DFT results

DFT (r2SCAN) predicts that monoclinic Ag4Cu3Ir (space group C2/m) has an average Ir-site bond length (12 nearest neighbors) of 2.760 angstrom.
DFT-PBEsol predicts that monoclinic CoFe3Ir5Ni (space group Pm) has an average Ir-site bond length (12 nearest neighbors) of 2.598 angstrom.
DFT-PBEsol predicts that IrNiCu5 (space group Cm) has an average Ir-site bond length (12 nearest neighbors) of 2.581 angstrom.
DFT (r2SCAN) gives monoclinic AgCu4Ir3 (space group Cm) an average Ir-site bond length (12 nearest neighbors) of 2.663 angstrom.